DFT results

HSE06+SOC predicts that conduction electrons in Cs2PtF6 in P-3m1, no. 164 (remark: The electrons are so heavy that they may hop rather than move in bands, which the calculation assumes) has a Seebeck coefficient at 300 K (doping 1e+18 per cm³) of -742 μV/K, a Seebeck coefficient at 300 K (doping 1e+19 per cm³) of -544 μV/K, a Seebeck coefficient at 300 K (doping 1e+20 per cm³) of -346 μV/K and a Seebeck coefficient at 300 K (doping 1e+21 per cm³) of -154 μV/K.
r²SCAN gives Sr2Cu2HfS5 in C2/m, no. 12 a rms displacement along one axis at 0 K (Sr) of 0.047 Å, a rms displacement along one axis at 0 K (Cu) of 0.051 Å, a rms displacement along one axis at 0 K (Hf) of 0.035 Å and a rms displacement along one axis at 0 K (S) of 0.051 Å.
r²SCAN gives Zr2GeSiTe2 in P-4m2 a resistivity rise at 300 K of 0.38 % per K, a resistivity at 77 K of 2.3 μΩ cm, a resistivity of 8nm wire along best of three axes at 300 K of 37 μΩ cm, a current weighted mean free path at 300 K of 16 nm, a Drude lifetime at 300 K of 22 fs and an electronic thermal conductivity by Wiedemann Franz at 300 K of 38 W/(m K).
r²SCAN gives TiIrZnGa in F-43m (remark: has imaginary modes) a most imaginary phonon frequency of -13 cm-1, a highest phonon frequency of 312 cm-1 and a highest longitudinal phonon frequency at gamma of 259 cm-1.
r²SCAN and r²SCAN+rVV10 gives Rb2LiVS4 in Fddd, no. 70 an electronic permittivity of 3.76, an ionic permittivity of 2.71, a refractive index of 1.94, a birefringence of 0.137, a reflectance below the gap of 0.102 and an electronic polarisability of 24.8 Å³ per formula unit.
HSE06+SOC gives conduction electrons in TiCoRuAl in F-43m, no. 216 a Seebeck coefficient at 600 K (doping 1e+18 per cm³) of -715 μV/K, a Seebeck coefficient at 600 K (doping 1e+19 per cm³) of -535 μV/K, a Seebeck coefficient at 600 K (doping 1e+20 per cm³) of -337 μV/K and a Seebeck coefficient at 600 K (doping 1e+21 per cm³) of -146 μV/K.
r²SCAN gives Zn3WN4 in Pmn21 a powder d of 11.5 pm/V, a largest d with pump and harmonic polarised alike of 18.0 pm/V and a Miller ratio of 0.075 pm/V.
r²SCAN predicts that Ba2ScO3F in I4mm, no. 107 has a mean phonon frequency (Ba) of 105 cm-1, a mean phonon frequency (Sc) of 303 cm-1, a mean phonon frequency (O) of 345 cm-1 and a mean phonon frequency (F) of 194 cm-1.
r²SCAN+rVV10 predicts that MgB in R-3m, no. 166 has a rms displacement at 298 K (Mg, c) of 0.084 Å, a rms displacement at 298 K (Mg, perpendicular to c) of 0.081 Å, a rms displacement at 298 K (B, c) of 0.081 Å and a rms displacement at 298 K (B, perpendicular to c) of 0.064 Å.
HSE06+SOC predicts that electrons in WCoB in Pnma has a Seebeck coefficient at 600 K (doping 1e+18 per cm³) of -10 μV/K, a Seebeck coefficient at 600 K (doping 1e+19 per cm³) of -10 μV/K, a Seebeck coefficient at 600 K (doping 1e+20 per cm³) of -11 μV/K and a Seebeck coefficient at 600 K (doping 1e+21 per cm³) of -15 μV/K.
r²SCAN+rVV10 gives MoSeS in P-6m2, no. 187 (at 600 kelvin) a frequency below which heat is carried in 100 nm grains (50%) of 105 cm-1 and a frequency below which heat is carried in 100 nm grains (90%) of 166 cm-1.
r²SCAN+rVV10 gives AlAsO3 in R-3, no. 148 a mean on site force constant (Al) of 344 N/m, a mean on site force constant (As) of 388 N/m and a mean on site force constant (O) of 269 N/m.
r²SCAN+rVV10 and r²SCAN predicts that La3Au3Bi4 in I-43d has a mean electronic permittivity of 28.42.
r²SCAN gives YB4 in P4/mbm, no. 127 (at 300 kelvin) a median free path (heat carriers) of 390 nm, a median speed (heat carriers) of 5.0 km/s and a median lifetime (heat carriers) of 80 ps.
r²SCAN+rVV10 gives Ba2YAlS5 in Cmc21 (at 300 K) a cubic forces at classical thermal displacements percent of harmonic of 19, a four phonon percent of heat carrying phonons scattering of 7 and a tunnelling percent of conductivity of 4.
HSE06 gives KSc2F7 in Cmmm, no. 65 an electronic permittivity of 2.18, a refractive index of 1.48, a birefringence of 0.027, a reflectance below the gap of 0.037 and an electronic polarisability of 9.43 Å³ per formula unit.